Calculated properties

- BaCdSn2O6 (R32): PBEsol E_form -1.86 eV per atom
- Mn3Co4 (I4/mmm): r2SCAN (remark: doubtful: it includes the strain energy of another functional's geometry) E_form -0.10 eV per atom
- LaPd2SbAs (P4/nmm): PBEsol E_form -0.97 eV per atom
- MoCoNi2Si5 (Imm2): r2SCAN E_form -0.29 eV per atom
- Cu3NbO4 (I-42m): r2SCAN E_form -1.35 eV per atom
- KCuSe (P6_3/mmc): PET-MAD-S 1.6 (machine-learned potential) E_form -0.83 eV per atom
- MgO4 (P2/m): BEEF-vdW (remark: doubtful: a missing or small moment may come from starting with too little spin, or none) E_form -0.80 eV per atom
- Mg7S2Se2Te3 (R3m): PET-OMat-S+D3(BJ) (machine-learned potential) E_form -1.08 eV per atom
- Mg3Si2GeP6 (C2): PBEsol E_form -0.30 eV per atom
- HfB12 (Fm-3m): RPA@r2SCAN E_form -0.18 eV per atom
- Ta3Cd2 (I4/mmm): MACE-MPA-0 (machine-learned potential) (remark: doubtful: it relaxed to a cell whose proportions differ from the given one's by over 8%) E_form 0.18 eV per atom
- LiTaSe3 (R3c): MACE-MPA-0 (machine-learned potential) E_form -0.73 eV per atom
- V6RuCo (Pm-3): SevenNet-l3i5 (machine-learned potential) E_form -0.22 eV per atom
- ScNiNO (Pmmm): HSE06 (remark: doubtful: it includes the strain energy of another functional's geometry) E_form -1.86 eV per atom
- InAl2Ga2Sb5 (Cm), Cm order: PBEsol E_form -0.10 eV per atom
- Y2Cu2S (P-6m2): PBEsol E_form -0.90 eV per atom
- MgHgZnSe3 (Imm2): SevenNet-l3i5+D3(BJ) (machine-learned potential) E_form -0.66 eV per atom
- TaSn2S4Se2 (P3m1): rev-vdW-DF2 E_form -0.41 eV per atom
- Os4O5 (Cmcm): vdW-DF-cx (remark: doubtful: it includes the strain energy of another functional's geometry) E_form -0.32 eV per atom
- Mg5Y (P4/mmm): optPBE-vdW E_form -0.04 eV per atom
- Ba2In2P2O (I4/mmm): MACE-MPA-0 (machine-learned potential) E_form -0.87 eV per atom
- ordered Si0.5Sn0.5 (F-43m): PBEsol E_form 0.14 eV per atom
- MgCd5S2Te4 (P3m1): PET-OMat-S (machine-learned potential) E_form -0.57 eV per atom
- SiC (P3m1): PBEsol E_form 0.46 eV per atom; vs experiment: SiC (phase not stated): formation enthalpy = -62.76 kJ/mol (298 K)
- CuSn3O4 (P4mm): r2SCAN+rVV10 E_form -1.22 eV per atom
- PtPdSe3S (C2/m), P-1 atomic arrangement with 46% mixed pairs: MACE-MPA-0 (machine-learned potential) (remark: doubtful: it includes the strain energy of another functional's geometry) E_form -0.30 eV per atom
- Sr2Ca2AsBiO (I4mm): SevenNet-0+D3(BJ) (machine-learned potential) E_form -1.71 eV per atom
- MnFe (P-3m1): rev-vdW-DF2 (remark: doubtful: it includes the strain energy of another functional's geometry) E_form 0.03 eV per atom
- Y8C2BiSb3 (Amm2): BEEF-vdW (remark: doubtful: it includes the strain energy of another functional's geometry) E_form -0.78 eV per atom
- ordered PbCdS1.5Te0.5 (R3m): r2SCAN E_form -0.55 eV per atom
- Cs2NaVClF5 (I4mm): r2SCAN E_form -2.99 eV per atom
- ScTiNi4Al2 (P-6m2): RPA@r2SCAN E_form -0.53 eV per atom